According to r2SCAN+rVV10, TaCl5 on the clean wurtzite ZnO(10-10) surface (associative (non-dissociative) adsorption at 0.75 nm⁻²) (remark: at best metastable, as a reacted form is lower in r2SCAN+rVV10; a bond of the surface opens) has a shortest bond from adsorbate Cl to surface Zn of 2.23 Å, a shortest bond from adsorbate Ta to surface O of 1.88 Å and a largest change in Ta–Cl bond distance upon adsorption of 0.380 Å.